Within DFT (PBEsol), CaCu₂Au₃ [P6/mmm] (in the CaCu₂Zn₃ lattice) is found to have a density of states N(E) averaged over approximately EF ± 0.2 eV of 0.306 states/eV per atom, an isotropically averaged Drude plasma energy of 5.799 eV, an in-plane Drude plasma frequency of 4.758 eV, a Drude plasma energy ħω_p along the c axis of 7.457 eV, an orientationally averaged ρλ figure of merit of 11.90 10⁻¹⁶ Ω m² and a bulk resistivity × MFP, basal plane of 16.40 10⁻¹⁶ Ω m². TiTaGe [Pmmn] was studied in PET-OMAD-S (machine-learned potential), where its Voigt–Reuss–Hill shear modulus equals 57.79 GPa, its isotropic Young's modulus in the Voigt–Reuss–Hill (VRH) scheme equals 153.6 GPa, its Poisson's ratio (Hill) equals 0.329, its longitudinal wave velocity of the polycrystalline aggregate equals 4.754 km s⁻¹, its speed of sound (shear waves, polycrystal) equals 2.402 km s⁻¹ and its ΘD (elastic) equals 313.9 K.